{"formula": "an O vacancy with added 2 H near the interface of nitrided SiO2 on the polar faces of 4H-SiC", "case": "0.9 Å into the amorphous SiO2 from interface 1, the Si face, (0001), of 4H-SiC against nitrided SiO2", "xc": "HSE06", "remark": "one site in one model; the passivant doesn't stay bonded at the defect; this method missed its lab check", "29Si isotropic hyperfine interaction at the main spin-bearing atom, charge state +3 [MHz]": -13.9}